DFT results

Calculations on HfTa₃C₂ (P3̄m1) with DFT (r2SCAN) yield a lattice parameter along the a axis of 6.293 angstrom and a lattice constant c of 5.027 angstrom. With DFT (PBEsol), we obtain for ordered Hf₀.₅Ti₀.₅Si₂ (F222) a lattice parameter along the a axis of 4.888 angstrom, a b of 8.361 angstrom, a lattice constant c of 8.709 angstrom, a volumetric mass density of 6.320 g/cm3, a ⟨dNN⟩ of 2.578 angstrom and a separation of the closest pair of atoms of 2.562 angstrom.